Calculated properties

LAK on r²SCAN geometries run on amorphous In-Zn-O with In:Zn = 2:1, In atom (bonded to 5 O; 3.73 Å from the defect) at an O vacancy (charge +2; the missing O was bonded to 3 In and 1 Zn; nearest metals Zn at 2.0 Å, In at 2.4 Å, In at 2.5 Å, In at 2.6 Å and In at 3.3 Å) (remark: such values missed their lab check, which had only other elements; a learned potential made the glass) finished: ¹¹⁵In C_Q = -244 MHz
HSE06 on r²SCAN geometries run on In-Ga-Zn oxide (amorphous, 10:1:1 metal atomic ratio), In atom (bonded to 6 O; to 5 O without the defect; 3.84 Å from the defect) at an O vacancy holding one H (charge +1; as H on metal; the missing O was bonded to 2 In and 1 Ga; nearest metals Ga at 2.0 Å, In at 2.3 Å, In at 2.7 Å, Zn at 3.7 Å and Ga at 3.8 Å) (remark: such values missed their lab check, which had only other elements; a learned potential made the glass) finished: ¹¹⁵In C_Q = 270 MHz
r²SCAN with semicore states run on amorphous In-Ga-Zn oxide (In:Ga:Zn = 2:1:1), In atom (bonded to 5 O at 2.10 to 2.18 Å), defect-free, quenched sample 8 (remark: such values missed their lab check, which had only other elements; a learned potential made the glass) finished: ¹¹⁵In C_Q = 241 MHz
LAK on r²SCAN geometries run on In-Ga-Zn oxide (amorphous, 3:2:1 metal atomic ratio), In atom (bonded to 6 O at 2.06 to 2.41 Å) (the lower in coupling of 2 such), defect-free quenched configuration #4 (remark: such values missed their lab check, which had only other elements; a learned potential made the glass) finished: ¹¹⁵In C_Q = -296 MHz
LAK on r²SCAN geometries run on amorphous In-Ga-O with In:Ga = 1:1, In atom (bonded to 6 O; to 5 O without the defect; 2.79 Å from the defect) at an O vacancy holding two H (charge +2; as one H on metal and a hydroxyl; the missing O was bonded to 2 In and 1 Ga; nearest metals Ga at 1.8 Å, In at 2.3 Å, In at 2.9 Å, In at 3.7 Å and Ga at 3.7 Å) (remark: such values missed their lab check, which had only other elements; a learned potential made the glass) finished: ¹¹⁵In C_Q = 318 MHz
HSE06 on r²SCAN geometries run on amorphous In-Ga-O with In:Ga = 1:2, In atom (bonded to 5 O; 3.56 Å from the defect) at an O vacancy with two H 3.5 and 4.1 Å away (charge 0; as two H on metals; the missing O was bonded to 1 In and 2 Ga; the metals nearest to the vacant site are Ga at 2.0 Å, In at 2.0 Å, Ga at 2.3 Å, In at 3.0 Å and In at 3.5 Å) (remark: such values missed their lab check, which had only other elements; a learned potential made the glass) finished: ¹¹⁵In C_Q = -126 MHz
r²SCAN run on amorphous In-Zn-O with In:Zn = 1:1, In atom (bonded to 5 O; 3.43 Å from the defect) at an O vacancy with one H 2.3 Å away (charge -1; as H on metal; the missing O was bonded to 1 In and 3 Zn; the metals nearest to the vacant site are In at 1.5 Å, Zn at 1.7 Å, Zn at 1.9 Å, Zn at 2.4 Å and Zn at 3.4 Å) (remark: such values missed their lab check, which had only other elements; a learned potential made the glass; it may ionize in a larger cell; metals trap two of the electrons, and in HSE06 such forms are almost never as stable as charge +1) finished: ¹¹⁵In C_Q = 365 MHz, asymmetry parameter η of the electric field gradient tensor = 0.45
LAK on r²SCAN geometries run on In-Ga-Zn oxide (amorphous, 5:1:6 metal atomic ratio), In atom (bonded to 5 O; to 6 O without the defect; 2.90 Å from the defect) at interstitial H (charge -1; as a hydroxyl; nearest metals Zn at 2.3 Å, Zn at 2.6 Å, In at 2.7 Å, In at 2.9 Å and In at 2.9 Å) (remark: such values missed their lab check, which had only other elements; a learned potential made the glass; it may ionize in a larger cell; metals trap two of the electrons, and in HSE06 such forms are almost never as stable as charge +1; includes a lasting rearrangement of the glass) finished: ¹¹⁵In C_Q = -161 MHz
LAK on r²SCAN geometries run on amorphous In-Ga-O with In:Ga = 3:1, In atom (neighbours O at 2.08, 2.09, 2.13, 2.21, 2.21 and 2.64 Å; nearest metal Ga at 3.25 Å; 2.59 Å from the defect) at interstitial H (charge +1; as a hydroxyl; nearest metals Ga at 2.2 Å, In at 2.6 Å, In at 2.6 Å, In at 2.7 Å and In at 2.7 Å) (remark: such values missed their lab check, which had only other elements; a learned potential made the glass) finished: ¹¹⁵In C_Q = -134 MHz, asymmetry parameter η of the electric field gradient tensor = 0.53
r²SCAN run on amorphous In-Ga oxide (In:Ga = 2:1), In atom (bonded to 6 O; 3.81 Å from the defect) at an O vacancy holding one H (charge +1; as H on metal; the missing O was bonded to 2 In and 1 Ga; nearest metals Ga at 1.9 Å, In at 2.3 Å, In at 2.6 Å, In at 3.2 Å and In at 3.4 Å) (remark: such values missed their lab check, which had only other elements; a learned potential made the glass) finished: ¹¹⁵In C_Q = 219 MHz, asymmetry parameter η of the electric field gradient tensor = 0.82
r²SCAN run on amorphous In-Zn-O with In:Zn = 1:3, In atom (bonded to 6 O; 3.07 Å from the defect) at interstitial H (charge +1; as a hydroxyl; nearest metals Zn at 2.4 Å, Zn at 2.4 Å, Zn at 2.6 Å, Zn at 2.6 Å and In at 2.6 Å) (remark: such values missed their lab check, which had only other elements; a learned potential made the glass) finished: ¹¹⁵In C_Q = 240 MHz, asymmetry parameter η of the electric field gradient tensor = 0.87
r²SCAN with semicore states run on amorphous In-Zn-O with In:Zn = 5:1, In atom (bonded to 6 O at 2.12 to 2.34 Å) (the highest in coupling of 3 such), defect-free quenched configuration #4 (remark: such values missed their lab check, which had only other elements; a learned potential made the glass) finished: ¹¹⁵In C_Q = 229 MHz
LAK on r²SCAN geometries run on amorphous In-Ga-Zn oxide (In:Ga:Zn = 3:1:1), In atom (bonded to 5 O; to 6 O without the defect; 2.33 Å from the defect) at an O vacancy holding one H (charge -1; as H on metal; the missing O was bonded to 3 In and 1 Ga; nearest metals Ga at 1.6 Å, In at 1.8 Å, In at 2.3 Å, In at 2.7 Å and In at 3.4 Å) (remark: such values missed their lab check, which had only other elements; a learned potential made the glass; metals trap two of the electrons, and in HSE06 such forms are almost never as stable as charge +1) finished: ¹¹⁵In C_Q = -128 MHz
HSE06 on r²SCAN geometries run on In-Ga-Zn oxide (amorphous, 2:1:3 metal atomic ratio), In atom (with a share of the trapped electrons; neighbours O at 2.15, 2.19, 2.24 and 2.24 Å; nearest metal Ga at 2.66 Å; 4.97 Å from the defect) at interstitial H (charge -1; as a hydroxyl; nearest metals Zn at 2.4 Å, Ga at 2.4 Å, In at 2.6 Å, In at 2.8 Å and Zn at 3.0 Å) (remark: such values missed their lab check, which had only other elements; a learned potential made the glass; metals trap two of the electrons, and in HSE06 such forms are almost never as stable as charge +1; the sign means little, as η is near 1) finished: ¹¹⁵In C_Q = 254 MHz, asymmetry parameter η of the electric field gradient tensor = 0.96
LAK on r²SCAN geometries run on amorphous In-Ga oxide (In:Ga = 1:5), In atom (bonded to 6 O; to 5 O without the defect; 3.22 Å from the defect) at interstitial H (charge -1; as H on metal; nearest metals Ga at 1.5 Å, Ga at 2.7 Å, Ga at 2.9 Å, In at 3.2 Å and Ga at 3.3 Å) (remark: such values missed their lab check, which had only other elements; a learned potential made the glass; usually not the lowest form at this charge; includes a lasting rearrangement of the glass) finished: ¹¹⁵In C_Q = -297 MHz
HSE06 on r²SCAN geometries run on In-Ga-Zn oxide (amorphous, 3:1:2 metal atomic ratio), In atom (bonded to 6 O; 3.95 Å from the defect) at interstitial H (charge -1; as a hydroxyl; nearest metals In at 2.5 Å, In at 2.6 Å, Zn at 2.6 Å, Zn at 2.7 Å and Zn at 2.7 Å) (remark: such values missed their lab check, which had only other elements; a learned potential made the glass; metals trap two of the electrons, and in HSE06 such forms are almost never as stable as charge +1; includes a lasting rearrangement of the glass) finished: ¹¹⁵In C_Q = -159 MHz
HSE06 on r²SCAN geometries run on In-Ga-Zn oxide (amorphous, 2:3:1 metal atomic ratio), In atom (bonded to 5 O; 2.89 Å from the defect) at interstitial H (charge +1; as a hydroxyl; nearest metals Ga at 2.3 Å, In at 2.6 Å, In at 2.7 Å, In at 2.9 Å and In at 2.9 Å) (remark: such values missed their lab check, which had only other elements; a learned potential made the glass) finished: ¹¹⁵In C_Q = 226 MHz
HSE06 on r²SCAN geometries run on amorphous-phase In2O3, In atom (bonded to 6 O; 3.44 Å from the defect) at an O vacancy holding one H (charge +1; as H on metal; the missing O was bonded to 4 In; nearest metals In at 2.0 Å, In at 2.4 Å, In at 2.5 Å, In at 2.6 Å and In at 3.4 Å) (remark: such values missed their lab check, which had only other elements; a learned potential made the glass) finished: ¹¹⁵In C_Q = 144 MHz
r²SCAN run on amorphous In-Ga-Zn oxide (In:Ga:Zn = 4:1:1), In atom (bonded to 5 O; 3.34 Å from the defect) at interstitial H (charge +1; as a hydroxyl; nearest metals Ga at 2.7 Å, Ga at 2.7 Å, In at 2.8 Å, In at 2.8 Å and In at 3.0 Å) (remark: such values missed their lab check, which had only other elements; a learned potential made the glass) finished: ¹¹⁵In C_Q = 277 MHz, asymmetry parameter η of the electric field gradient tensor = 0.55
LAK on r²SCAN geometries run on amorphous In-Ga-Zn oxide (In:Ga:Zn = 1:3:2), In atom (bonded to 6 O at 2.10 to 2.38 Å), defect-free, quenched sample 8 (remark: such values missed their lab check, which had only other elements; a learned potential made the glass) finished: ¹¹⁵In C_Q = -147 MHz
HSE06 on r²SCAN geometries run on In-Ga-Zn oxide (amorphous, 1:3:6 metal atomic ratio), In atom (bonded to 5 O; 3.66 Å from the defect) at an O vacancy with one H 2.9 Å away (charge -1; as H on metal; the missing O was bonded to 1 Ga and 3 Zn; the metals nearest to the vacant site are Zn at 1.7 Å, Ga at 1.7 Å, Zn at 1.7 Å, Zn at 2.6 Å and Zn at 2.9 Å) (remark: such values missed their lab check, which had only other elements; a learned potential made the glass; metals trap two of the electrons, and in HSE06 such forms are almost never as stable as charge +1) finished: ¹¹⁵In C_Q = 237 MHz
r²SCAN run on underdense amorphous InGaZnO4 of density 5.53 g/cm³, In atom (bonded to 5 O; 3.74 Å from the defect) at an O vacancy with one H 4.3 Å away (charge +1; as H on metal; the missing O was bonded to 3 Ga and 1 Zn; the metals nearest to the vacant site are Ga at 2.1 Å, Zn at 2.2 Å, Ga at 2.4 Å, Ga at 2.5 Å and Ga at 3.1 Å) (remark: such values missed their lab check, which had only other elements; a learned potential made the glass; the structure isn't a minimum in HSE06) finished: ¹¹⁵In C_Q = 242 MHz, asymmetry parameter η of the electric field gradient tensor = 0.87
HSE06 on r²SCAN geometries run on amorphous In-Ga-Zn oxide (In:Ga:Zn = 1:2:1), In atom (bonded to 6 O; 3.53 Å from the defect) at interstitial H (charge -1; as a hydroxyl; nearest metals Ga at 2.4 Å, Ga at 2.5 Å, In at 3.1 Å, Ga at 3.3 Å and Ga at 3.3 Å) (remark: such values missed their lab check, which had only other elements; a learned potential made the glass; metals trap two of the electrons, and in HSE06 such forms are almost never as stable as charge +1; includes a lasting rearrangement of the glass) finished: ¹¹⁵In C_Q = -214 MHz
r²SCAN run on amorphous In-Zn oxide (In:Zn = 1:2), In atom (bonded to 5 O and 1 H; to 6 O without the defect; 2.06 Å from the defect) at an O vacancy holding one H (charge -1; as H on metal; the missing O was bonded to 2 In and 2 Zn; nearest metals Zn at 1.9 Å, In at 2.1 Å, Zn at 2.4 Å, In at 2.5 Å and Zn at 2.9 Å) (remark: such values missed their lab check, which had only other elements; a learned potential made the glass; it may ionize in a larger cell; metals trap two of the electrons, and in HSE06 such forms are almost never as stable as charge +1; includes a lasting rearrangement of the glass; the sign means little, as η is near 1) finished: ¹¹⁵In C_Q = 152 MHz, asymmetry parameter η of the electric field gradient tensor = 0.90